We ran HISS on a C dopant on an O site in alpha-SnO (1 out of 16) (remark: doubtful: the average over energy may be far from the value at the Fermi level itself, and can even change the other way) and found that its density of states within about 0.4 eV of the Fermi energy is 0.066 states/eV per atom.
We ran LAK on TaNi3Al2 (space group P4/mmm) and found that its density of states within about 0.4 eV of the Fermi energy is 0.651 states/eV per atom.
We ran DFT (r2SCAN) on a neutral Y vacancy (site 2 of 2) in Y3Cu4Si2 (space group C2/m) (simulation box of 27 atoms) and found that its density of states within about 0.4 eV of the Fermi energy is 0.464 states/eV per atom.
We ran optB88-vdW on AuAl7 (space group Fm-3m) (remark: doubtful) and found that its density of states within about 0.4 eV of the Fermi energy is 0.369 states/eV per atom.
When rock-salt HfC (space group Fm-3m) is calculated with HSEsol, the density of states within about 0.4 eV of the Fermi energy is 0.106 states/eV per atom.
When a W dopant on a Mo site in TiV2MoN4 (space group P3m1) (1 out of 4) is calculated with mBEEF, the density of states within about 0.4 eV of the Fermi energy is 0.398 states/eV per atom.
When L12 TiPd3 (space group Pm-3m) is calculated with HSE12s, the density of states within about 0.4 eV of the Fermi energy is 0.521 states/eV per atom.
We ran AM05 on neutral antisite Si on the C sublattice in CeCr2CSi2 (space group P4/mmm) (simulation box of 24 atoms) (remark: doubtful: the result may have an error that comes from the set-up or the analysis) and found that its density of states within about 0.4 eV of the Fermi energy is 1.181 states/eV per atom.
When a Zn dopant on a Ni site in PdNi2S4 (space group I41/amd) (1 out of 8) is calculated with AM05, the density of states within about 0.4 eV of the Fermi energy is 0.546 states/eV per atom.
We ran SOGGA on BaAuIn2Si (space group Fmm2) and found that its density of states within about 0.4 eV of the Fermi energy is 0.370 states/eV per atom.
We ran hybrid DFT (HSE06) on NiCuAl3 (space group R3m) and found that its density of states within about 0.4 eV of the Fermi energy is 0.278 states/eV per atom.
We ran MS-B86bl on L12 NbRu3 (space group Pm-3m) and found that its density of states within about 0.4 eV of the Fermi energy is 1.079 states/eV per atom.
When Mg2WRh3 (space group P4/mmm) is calculated with vdW-DF3-opt1, the density of states within about 0.4 eV of the Fermi energy is 0.619 states/eV per atom.
We ran TM on a Pb dopant on an As site in lautite (CuAsS) (space group Pnma) (1 out of 16) and found that its density of states within about 0.4 eV of the Fermi energy is 0.164 states/eV per atom.
We ran DFT (r2SCAN) on La2Au3Zn4Ga (space group P-4m2) and found that its density of states within about 0.4 eV of the Fermi energy is 0.588 states/eV per atom.
We ran OFR2 on a neutral Ca vacancy (site 1 of 3) in Ca5Mg4Al (space group P4/mmm) (40-atom cell) and found that its density of states within about 0.4 eV of the Fermi energy is 0.747 states/eV per atom.